DFT results

hybrid DFT (HSE06) run on tetragonal NaBiSn2O6 (#99), in the NaBiTi2O6 lattice finished: calculated smallest direct gap = 3.952 eV
PET-OMAD-S (machine-learned potential) run on Na2AgInP2 (P-4m2) finished: volume = 21 Å³ per atom
rev-vdW-DF2 run on orthorhombic FeNiSSe (#25), under biaxial strain of +2% in the (001) plane, other dimensions fixed finished: mean distance to the nearest neighbour = 2.252 Å, shortest distance from Fe to its first shell of neighbours = 2.216 Å, longest distance from Fe to its first shell of neighbours = 2.655 Å
PET-MAD-S 1.6 (machine-learned potential) run on hexagonal barium disilicide (#191) finished: energy of formation = -0.4 eV per atom [measured: BaSi2 (Pnma): formation enthalpy -36.6 kcal/mol (298 K)]